DFT results

Sr2Ca6Ir (No. 225) was studied in optB88-vdW, where its density of states within about 0.4 eV of the Fermi level equals 0.906 states/eV per atom. P substituting for O (2-fold site) in NaCdVO4 (Cmcm) (1 in 16) was studied in r²SCAN (remark: doubtful: the result may have an error that comes from the set-up or the analysis), where its largest spin moment on one atom equals 0.456 μB. Within r²SCAN, Ca9Mg9Pd16Au2Si18 (No. 12) (distant pair) (remark: doubtful) is found to have an interaction energy of the pair (negative for attraction) of -0.002 eV. A sheet of Hf2ZrNbS8 (No. 6) (2-layer stack) was studied in HISS+SOC, where its density of states within about 0.2 eV of the Fermi level equals 0.220 states/eV per atom. Co-site Na in cobalt distannide (CoSn2) (I4/mcm) (on 1 of 8 sublattice sites) was studied in vdW-DF3-opt1, where its density of states within about 0.4 eV of the Fermi level equals 0.594 states/eV per atom. Within PBEsol, Ti3Cr3Si2 (No. 155) is found to have a formation energy of -0.4 eV per atom. Within rMS-RPBEl, a (110) slab of Ca3Ga4Si2 (No. 12) (7.8 Å thick) (remark: doubtful: it includes the strain energy of another functional's geometry) is found to have a surface energy of 1.0 J/m². Within r²SCAN, a Co substitutional on Al (Co(Al)) in K2H2AlOF5 (No. 63) (1 of 4 replaced) is found to have a calculated gap between filled and empty levels of 1.227 eV. Sc3Sn3Si2 (P-62m) was studied in PET-OMAD-S (machine-learned potential), where its bulk modulus equals 72 GPa. SnGeSi8 (P1) was studied in r²SCAN, where its lattice constant a equals 3.934 Å, its lattice constant b equals 5.573 Å and its lattice constant c equals 10.42 Å. Co5Sb4 (No. 87) was studied in PBEsol+DMFT, where its largest lasting moment of a d shell in the paramagnet equals 0.603 μB, its largest instantaneous moment of a d shell equals 1.510 μB and its mass enhancement of the quasiparticles equals 1.610. A (101) slab of BaCo2N2 (No. 140) (7.5 Å thick) was studied in PBEsol, where its surface energy equals 1.2 J/m². The neutral S vacancy (V(S)) (site 3 of 6) in HfZr3S6Se2 (No. 1) (vs. pure elements, 24 atoms/cell) was studied in rVV10 (remark: doubtful: it relaxed to a cell whose proportions differ from the given one's by over 8%), where its formation energy equals 4.1 eV. Within r²SCAN, a neutral interstitial H atom (H(i)) in K2LiBO3 (No. 5) (28-atom simulation cell) is found to have a largest shift of a host atom of 0.574 Å. Pd18Tl2In25 (Cm) (middle pair) was studied in r²SCAN, where its density of states within about 0.4 eV of the Fermi level equals 0.262 states/eV per atom. Within MACE-MPA-0 (machine-learned potential), FeCo4Ni2 (R3m) is found to have a volume of 11 Å³ per atom. Within r²SCAN, a (110) slab of B2 ScAu (19.0 Å thick) is found to have a surface energy of 1.2 J/m². Within LDA, a (101) slab of HfTiCu (No. 123) (11.7 Å thick) is found to have a density of states within about 0.2 eV of the Fermi level of 0.889 states/eV per atom. A (100) slab of K2CdGeO4 (No. 82) (11.8 Å thick) was studied in r²SCAN, where its electron affinity equals 3.2 eV. Within HSE06, AgCu2PSe4 (No. 121) is found to have a calculated widest gap near the Fermi level of 1.289 eV and a calculated gap between filled and empty levels of 1.289 eV. A P substitutional on O (P(O)) (4-fold site) in strontium stannate (No. 74) (doped with 16.7% phosphorus) was studied in PBEsol, where its net spin moment of the cell equals 0.999 μB and its largest spin moment on one atom equals 0.492 μB. Within HSE06, O substituting for F in RbScHgF6 (P312) (2.78% O) is found to have a lattice constant a of 5.922 Å, a lattice constant c of 5.844 Å and a change in volume per atom of 0.423 %. Cs2Y2S3Te (No. 156) was studied in PBEsol, where its volume equals 30 Å³ per atom. Within OFR2, Rb2CaCl2I2 (No. 139) (remark: doubtful: it includes the strain energy of another functional's geometry) is found to have a formation energy of -2.1 eV per atom. Zn substituting for Mo in WC-type MoN (P-6m2) (3.7% Zn) was studied in r²SCAN, where its density of states within about 0.4 eV of the Fermi level equals 0.522 states/eV per atom. The neutral In vacancy (V(In)) (site 2 of 2) in In3Al2As5 (No. 12) (vs. pure elements, 30 atoms/cell) was studied in r²SCAN, where its formation energy equals 1.5 eV. A (100) slab of Hf2Zr3Rh3 (No. 71) (6.8 Å thick) was studied in r²SCAN, where its density of states within about 0.2 eV of the Fermi level equals 0.989 states/eV per atom. As measured, In2Ge2O7 (C2/m) has a band gap of 4.43 eV. Within DD-PBE0, monoclinic indium germanate is found to have a calculated widest gap near the Fermi level of 4.920 eV and a calculated gap between filled and empty levels of 4.920 eV. A (100) slab of marcasite-type ruthenium dinitride (6.1 Å thick) was studied in HSEsol+SOC, where its density of states within about 0.2 eV of the Fermi level equals 0.422 states/eV per atom. Within OFR2, a Ti substitutional on W (Ti(W)) (site 3 of 4) in Ta2W3 (No. 123) (1 of 24 replaced) (remark: doubtful: it includes the strain energy of another functional's geometry) is found to have a substitution energy of 0.2 eV. Within WC, a (100) slab of Mg2Zn3Se5 (No. 119) (8.1 Å thick) is found to have an electron affinity of 3.6 eV. Within PBEsol, Sr2Te5Se (Cmm2) is found to have an onset of strong absorption (10 per μm) of 1.230 eV, a reflectance at 589 nm of 53.18 %, a refractive index at 589 nm of 4.570, an extinction coefficient at 589 nm of 2.831, a refractive index at 193 nm of 1.420 and an extinction coefficient at 193 nm of 1.892.